Computed values

Formula  Space group  Case  Method  Remark  Formation energy [eV]
Pd3Ni3Ag2Sn4  P2/m  neutral Ni vacancy (11-fold site), 24-atom cell, from the pure elements  r2SCAN+rVV10  doubtful: it includes the strain energy of another functional's geometry  0.07